compound & symmetry & case & method & remark & result \\
\hline
S at the Σ5 (310)[001] symmetric tilt grain boundary in bcc Mo & - & interstitial impurity, 6.37 impurity atoms per nm² & r²SCAN & the solute changed the boundary's structure & shortest sulfur-molybdenum distance 2.37 Å; Bader charge of the S solute -1.19 e; normal expansion relative to the clean grain boundary 0.54 Å \\
InGaZnO₄ (amorphous) & - & O atom (neighbours Ga at 1.85 Å (which has 4 O), Zn at 1.87 Å (3 O), Zn at 1.95 Å (4 O); 3.82 Å from the defect) at an O vacancy holding one H (charge +1; as H on metal; the missing O was bonded to 2 In and 1 Zn; nearest metals In at 2.0 Å, In at 2.2 Å, Zn at 2.6 Å, Ga at 3.4 Å and Ga at 3.6 Å) & r²SCAN & such values missed their lab check; a learned potential made the glass; includes a lasting rearrangement of the glass & ¹⁷O quadrupole coupling constant (C_Q) 4.33 MHz; quadrupolar asymmetry 0.18 \\
amorphous SiO₂ surface bearing 4.1 OH groups per nm² & - & tricarbonyl(cycloheptatriene)molybdenum adsorbed on a full inhibitor layer of acetic acid (bound by AcOH + OH* → C2H3O2* + H2O; 3.4 per nm²), 1.45 nm² supercell, gas pressure 10 Pa & transition-state theory on r²SCAN+rVV10 & not checked against measurements; one patch of a glass that a learned potential made; the slab has a lower form; with estimated vibrations & base-10 logarithm of the equilibrium fractional coverage of the intact adsorbate at 250 °C, without reactions -7.6 \\
monoclinic HfO2 & P21/c & F on O's site next to interstitial F, charge -1, spin 1/2, on the O site with 3 Hf at a mean 2.08 Å, about C1 symmetry, nucleus: Hf with 7 O at 2.07 to 2.30 Å, 3.27 Å from the atom with the most spin & HSE & - & spin-up minus spin-down electron count in the atom's Voronoi cell 0.180 electrons; s contribution to the site's PAW-sphere spin magnetisation 0.001 electrons; spin-up minus spin-down p occupation in the atom's PAW sphere 0.002 electrons; d contribution to the site's PAW-sphere spin magnetisation 0.153 electrons \\
hexagonal Ru & P6₃/mmc & freestanding 0.41 nm (11-20) film, 3 monolayers, 300 K, transport along [0001] & PBEsol on rescaled r²SCAN geometries & not checked against measurements; functionals differ widely on its moments & Sharvin conductance per unit width 6.29 G₀/nm; area-normalized ballistic conductance 1.21 ×10¹⁵ S/m²; ballistic conductance per area normalized to the bulk value 0.712; electrical conductivity normalized to the bulk value for the same constant relaxation time 0.412 \\
β-Si3N4(0001) with 6.0 NH2 and 6.0 NH per nm² & - & band of the symmetric N-H stretch of weakly hydrogen-bonded NH2 bonded to Hf and Si (one mode per cell) at the reacting site after the step N-HfCl3* + NH3 → N-HfCl2(NH2)* + HCl (earlier: HfCl4 binds at N-H and loses Cl as HCl), 1.5 nm² cell & rev-vdW-DF2 & not checked against measurements; the product may have lower forms & per-cell infrared absorption intensity for light polarized normal to the surface 0.7 km/mol \\
diamond cubic Si & Fd-3m & Ti on Si's site, charge -1, spin 1/2, about D2d symmetry, nucleus: Si with 4 Si at 2.36 Å, 6.66 Å from the atom with the most spin, mean of 8 alike & DD-PBE0 on HSE06 geometries & sensitive to the k-mesh; rough, as it's sensitive to the k-mesh; the isotropic part lacks core polarization & Si-29 contact hyperfine constant -4.48 MHz; A_dip(²⁹Si) (A∥ = A_iso + 2A_dip) -0.06 MHz \\